Q: What does RPBE on rescaled r²SCAN geometries give for cleavage through a sheet of Mn on Ru sites in the (0001) plane of Ru [P63/mmc] (3.95 Mn per nm² or 1 per 4 primitive cells of the plane, neutral cell, cut between atomic planes 2.13 Å apart) (remark: the same calculation in r2SCAN missed its lab check)?
A: The change in the relaxed work of separation per Mn atom (its segregation energy from the crystal to the new surface, negative if it embrittles) is -0.27 eV and the relative change in the relaxed work of separation (from the pure crystal's) is -3.5 %.